Simulation summary

With r²SCAN+D3(BJ), we obtain for SrCaTi2O6 [Imm2] (remark: doubtful: the cell and its end members may not have kept one structure) an enthalpy of mixing ΔH_mix from the Imma end members CaTiO3 and SrTiO3 of 10.25 meV/atom.